According to vdW-DF-cx, NbTaMo4 in Cmm2 has a density of states N(E) averaged over approximately EF ± 0.2 eV of 0.548 states/eV per atom.
At the r2SCAN+SOC level, L12 Pt3In in Pm-3m shows a density of states N(E) averaged over approximately EF ± 0.4 eV of 0.656 states/eV per atom.
At the optB86b-vdW level, RuGe2Al6 in P-62m shows an atomic volume of 16.8 Å³/atom.
According to DFT (LDA), Hf3TiIn in Imm2 (uniaxially strained by +3% along [100], zero transverse strain) has a density of states N(E) averaged over approximately EF ± 0.2 eV of 1.083 states/eV per atom, a strain energy per atom of 7.369 meV per atom and a uniaxial stress (+ tensile, − compressive) of 4.382 GPa.
At the HSE12s level, RhPtO2 in R-3m shows a calculated Eg of 0.00 eV.
According to BEEF-vdW, Hf2PtPd in Amm2 has an atomic volume of 18.9 Å³/atom.
At the vdW-DF3-opt2 level, Hf3CN2 in Immm (remark: doubtful: it includes the strain energy of another functional's geometry) shows a formation enthalpy of -1.73 eV atom⁻¹.
According to hybrid DFT (HSE06), HfIn3N4 in Pm-3m ((110)-plane biaxial strain: +1.6%) (remark: without LO-TO splitting) has a highest-frequency Γ mode without LO–TO splitting of 498 cm-1.
At the MS-B86bl level, Zr4Ta3TiGe4 in I-42m shows an atomic volume of 18.4 Å³/atom.
According to DFT (r2SCAN), MgAlB4 in P6/mmm (1/1 superlattice) has an ab-plane electron-phonon resistivity at 300 K of 3.281 μΩ-cm, an e-ph resistivity at 300 K (I ∥ c) of 5.217 μΩ-cm, an electron-phonon mass enhancement parameter λ of 0.253 and an average distance an electron travels between collisions at 300 K of 45.49 nm.
At the DFT (PBEsol) level, ZrSi2C3 in Imm2 (-2.4% biaxial strain in the (100) plane) shows an atomic volume of 11.6 Å³/atom.
According to RS-DDH, ScInN2 in Pmma has a calculated Eg of 1.93 eV.